{"formula": "MnPt6Ni5", "sg": "P2/m", "xc": "MACE-MPA-0 (machine-learned potential)", "Hill-averaged shear modulus GH [GPa]": 81.88, "Hill Young's modulus EH [GPa]": 217.5, "ν_VRH": 0.328, "polycrystalline P-wave velocity [km/s]": 4.554, "shear sound speed (polycrystalline) [km/s]": 2.303, "Debye temperature ΘD from the average sound velocity [K]": 321.9}
{"formula": "RbAuS2", "sg": "P4/mbm", "xc": "LDA", "Hill-averaged shear modulus GH [GPa]": 17.10, "Hill Young's modulus EH [GPa]": 44.26, "second-order elastic constant C11 [GPa]": 49.95, "second-order elastic constant C12 [GPa]": 20.21, "second-order elastic constant C13 [GPa]": 20.80, "second-order elastic constant C33 [GPa]": 120.9}
{"formula": "WRh", "sg": "P4/mmm", "xc": "PET-OMAD-S (machine-learned potential)", "Hill-averaged shear modulus GH [GPa]": 140.9, "Hill Young's modulus EH [GPa]": 360.7, "second-order elastic constant C11 [GPa]": 557.7, "second-order elastic constant C12 [GPa]": 86.97, "second-order elastic constant C13 [GPa]": 173.8, "second-order elastic constant C33 [GPa]": 478.4}
{"formula": "Na2LaSbS4", "sg": "P2/m", "xc": "PET-OMAD-S (machine-learned potential)", "Hill-averaged shear modulus GH [GPa]": 19.49, "Hill Young's modulus EH [GPa]": 47.86, "maximum zone-centre phonon frequency ω_max of the modelled cell [cm-1]": 241.3, "ν_VRH": 0.228, "polycrystalline P-wave velocity [km/s]": 3.803, "shear sound speed (polycrystalline) [km/s]": 2.259}
{"formula": "AuTe2Br", "sg": "P1", "xc": "rVV10", "Hill-averaged shear modulus GH [GPa]": 8.72, "Hill Young's modulus EH [GPa]": 24.14, "ν_VRH": 0.384}
{"formula": "Mn4CoNi15", "sg": "P4/mmm", "xc": "PET-OMat-S (machine-learned potential)", "Hill-averaged shear modulus GH [GPa]": 90.74, "Hill Young's modulus EH [GPa]": 232.9, "second-order elastic constant C11 [GPa]": 249.4, "second-order elastic constant C12 [GPa]": 144.3, "second-order elastic constant C13 [GPa]": 144.4, "second-order elastic constant C33 [GPa]": 249.3}
{"formula": "Nb5Te", "sg": "Cmmm", "xc": "PET-OMat-S (machine-learned potential)", "Hill-averaged shear modulus GH [GPa]": 29.59, "Hill Young's modulus EH [GPa]": 83.51, "ν_VRH": 0.411, "polycrystalline P-wave velocity [km/s]": 4.733, "shear sound speed (polycrystalline) [km/s]": 1.838, "Debye temperature ΘD from the average sound velocity [K]": 233.7}
{"formula": "Hg2ZnTe3", "sg": "Cc", "xc": "Stillinger-Weber (force field)", "Hill-averaged shear modulus GH [GPa]": 16.07, "Hill Young's modulus EH [GPa]": 43.14, "ν_VRH": 0.342, "polycrystalline P-wave velocity [km/s]": 3.011, "shear sound speed (polycrystalline) [km/s]": 1.475, "Debye temperature ΘD from the average sound velocity [K]": 155.6}
{"formula": "Hf3Nb3Sn2", "sg": "R-3", "xc": "MACE-MPA-0 (machine-learned potential)", "Hill-averaged shear modulus GH [GPa]": 55.60, "Hill Young's modulus EH [GPa]": 142.8, "second-order elastic constant C11 [GPa]": 180.4, "second-order elastic constant C12 [GPa]": 68.13, "second-order elastic constant C13 [GPa]": 79.62, "second-order elastic constant C33 [GPa]": 176.3}
{"formula": "Pb3S2Se", "sg": "C2/c", "xc": "GGA-PBEsol", "Hill-averaged shear modulus GH [GPa]": 31.58, "Hill Young's modulus EH [GPa]": 80.06, "ν_VRH": 0.268, "polycrystalline P-wave velocity [km/s]": 3.538, "shear sound speed (polycrystalline) [km/s]": 1.993}
{"formula": "ZrAg2In", "sg": "Fm-3m", "xc": "PET-OMAD-S (machine-learned potential)", "Hill-averaged shear modulus GH [GPa]": 26.71, "Hill Young's modulus EH [GPa]": 74.03, "second-order elastic constant C11 [GPa]": 117.4, "second-order elastic constant C12 [GPa]": 103.2, "second-order elastic constant C44 [GPa]": 59.30, "ν_VRH": 0.386}
{"formula": "YPt2Pd3", "sg": "R-3m", "xc": "PET-OMAD-S (machine-learned potential)", "Hill-averaged shear modulus GH [GPa]": 63.55, "Hill Young's modulus EH [GPa]": 170.1, "second-order elastic constant C11 [GPa]": 282.9, "second-order elastic constant C12 [GPa]": 133.8, "second-order elastic constant C13 [GPa]": 117.3, "second-order elastic constant C33 [GPa]": 275.6}